Rb2NaMnO4(010) [#11], film 11.9 angstroms in thickness | r2SCAN | ionization potential 3.90 eV
TiVO4 [Imm2], (010) surface, 9.4 Å film | HSE06 | ionization potential 5.68 eV
ordered PbS0.6Se0.4(110) [#139], film 6.0 angstroms in thickness | PBEsol | ionization potential 4.34 eV
B1 SrS(110), film 4.2 angstroms in thickness | rVV10 | ionization potential 4.76 eV
CdAlCl4 [P-1], sheet, 1 layer | rev-vdW-DF2 | ionization potential 6.69 eV
ZrTeS4, Sb incorporated on the S sublattice (Sb_S) (next to 2 Te and 1 Zr) in a sheet, 1 of 48 replaced | LDA (remark: doubtful: the cells may differ in a second way, such as a distortion that only some of them made, so their differences needn't come from the stated change) | ionization potential 6.24 eV
FrCrSe2, (11-20) film, about 8 Å thick (on the ordered crystal's own axes), with Na for the outermost Fr | HSE06 | ionization potential 4.54 eV
CdO(0001) [#194], film 11.8 angstroms in thickness | HSE12 (remark: doubtful: this k-mesh is coarse for a metal) | ionization potential 6.12 eV
ordered W0.4Mo0.6Se2, S incorporated on the Se sublattice (S_Se) (site 2 of 5) in a sheet, 1 of 20 replaced | PBEsol (remark: doubtful) | ionization potential 5.32 eV
Na2HgSe2 [I4/mmm], (110) surface, 9.0 Å film | TASK | ionization potential 5.21 eV
Cd4HgS2Se3(11-20) [#160], film 6.4 angstroms in thickness | PBEsol | ionization potential 5.62 eV
α-Mg2C3(001), film 7.4 angstroms in thickness | HISS | ionization potential 4.31 eV
Ca2CdSb2(010) [#62], film 9.2 angstroms in thickness | r2SCAN | ionization potential 4.22 eV
β-OsP4 [P-1], (001) surface, 11.7 Å film | r2SCAN | ionization potential 5.20 eV
RhPCl2, Te substituting for P in a sheet, 1 in 9 | PBEsol (remark: doubtful: the cell isn't fully relaxed) | ionization potential 5.51 eV
Ag2CdGeSeTe3 [Cm], (010) surface, 8.8 Å film | HSE06 | ionization potential 5.68 eV
CuAlSTe(010) [#9], film 7.9 angstroms in thickness | HSE06 | ionization potential 5.83 eV
Be2HgZnS4 [Cm], (010) surface, 5.5 Å film | PBEsol | ionization potential 6.04 eV
HPbOI, two-dimensional crystal | r2SCAN | ionization potential 6.03 eV
Cd3Se2Te(010) [#43], film 13.2 angstroms in thickness | mTASK | ionization potential 5.81 eV
InGa3PSb3(010) [#1], film 10.7 angstroms in thickness | r2SCAN+SOC | ionization potential 4.78 eV
Cd2ZnSe3 [Imm2], (010) surface, 18.9 Å film | PBEsol | ionization potential 5.59 eV
Ba2N2At(010) [#15], film 8.8 angstroms in thickness | r2SCAN | ionization potential 2.27 eV
Sc2S3(001) [#70], film 5.5 angstroms in thickness | PBEsol | ionization potential 5.34 eV